CdP2 in No. 33, Ni replacing P (Ni_{P}) (site 2 of 2), 1/16 substitution by DFT (r2SCAN) → substitutional energy 1.95 eV